First-principles data

Compound	Space group	Method	Remark	Formation energy referenced to the I41/a phases of PbWO4 and PbMoO4 [meV/atom]
Pb2MoWO8	I-4, No. 82	DFT-HSE06	doubtful: it includes the strain energy of another functional's geometry	0.205